With PBEsol, we obtain for Cu solute at the Σ13 (431)/[1̄11] symmetrical tilt grain boundary of bcc Mo (areal solute density 1/1.01 nm⁻²) (remark: only its sign in r2SCAN was checked against measurements) a Rice-Wang change in the work of separation per solute atom (negative if embrittling) (solute at its most stable site on either fracture surface) of -0.58 eV.